Simulation summary

HfTi2V2N5 (R3m), -1.6% biaxial strain in the (0001) plane | PBE | electronic DOS in a window of about ±0.2 eV centered on the Fermi energy 0.540 states/eV per atom | E_strained − E_unstrained 7.619 meV per atom | mean in-plane stress (negative in compression) -8.253 GPa
WTiC₂ (R-3m, No. 166) | LDA (VWN) | electronic DOS in a window of about ±0.2 eV centered on the Fermi energy 0.309 states/eV per atom | mean magnitude of the group velocity on the Fermi surface 6.050 10⁵ m/s
In₃GaSbBi₃ (Pmm2, No. 25) | LDA (remark: doubtful) | electronic DOS in a window of about ±0.2 eV centered on the Fermi energy 0.301 states/eV per atom
Mo₂TiSi₆ (C222, No. 21), +1.5% shear deformation between [010] and [001] | LDA | electronic DOS in a window of about ±0.2 eV centered on the Fermi energy 0.371 states/eV per atom | E_strained − E_unstrained 1.422 meV per atom | tangential stress 2.287 GPa